Computed values

Within r²SCAN, Ti2TaBi (space group P4/mmm) is found to have an interband contribution to ε2 at 3 eV of 18 and an interband contribution to ε2 at 5 eV of 16.
Within r²SCAN, Cu₅Ga (space group C2/m, no. 12) is found to have an interband contribution to ε2 at 3 eV of 9.9 and an interband contribution to ε2 at 5 eV of 6.7.
Ba₂RhZn₃ (space group Fmmm, no. 69) was studied in r²SCAN, where its interband contribution to ε2 at 0.5 eV equals 43, its interband contribution to ε2 at 0.75 eV equals 34, its interband contribution to ε2 at 1 eV equals 27, its interband contribution to ε2 at 1.25 eV equals 22, its interband contribution to ε2 at 1.5 eV equals 17 and its interband contribution to ε2 at 2 eV equals 14.
W₃Ir₅ (space group Cmmm, no. 65) was studied in r²SCAN, where its interband contribution to ε2 at 0.5 eV equals 84, its interband contribution to ε2 at 0.75 eV equals 80, its interband contribution to ε2 at 1 eV equals 62, its interband contribution to ε2 at 1.25 eV equals 62, its interband contribution to ε2 at 1.5 eV equals 51 and its interband contribution to ε2 at 2 eV equals 35.
Ca₃Pd₇P₄ (space group C2/m, no. 12) was studied in r²SCAN, where its interband contribution to ε2 at 3 eV equals 9.6 and its interband contribution to ε2 at 5 eV equals 5.8.
Within r²SCAN, Hf₂Ta₂C₃ (space group C2/m, no. 12) is found to have an interband contribution to ε2 at 0.5 eV of 52, an interband contribution to ε2 at 0.75 eV of 45, an interband contribution to ε2 at 1 eV of 33, an interband contribution to ε2 at 1.25 eV of 27, an interband contribution to ε2 at 1.5 eV of 23 and an interband contribution to ε2 at 2 eV of 16.
Within r²SCAN, YPdCu (space group P6̄m2, no. 187) is found to have an interband contribution to ε2 at 0.5 eV of 37, an interband contribution to ε2 at 0.75 eV of 35, an interband contribution to ε2 at 1 eV of 39, an interband contribution to ε2 at 1.25 eV of 21, an interband contribution to ε2 at 1.5 eV of 17 and an interband contribution to ε2 at 2 eV of 12.
SrCaRhGa (space group R3m, no. 160) was studied in r²SCAN+rVV10, where its interband contribution to ε2 at 0.5 eV equals 87, its interband contribution to ε2 at 0.75 eV equals 24, its interband contribution to ε2 at 1 eV equals 11, its interband contribution to ε2 at 1.25 eV equals 9.2, its interband contribution to ε2 at 1.5 eV equals 12 and its interband contribution to ε2 at 2 eV equals 9.8.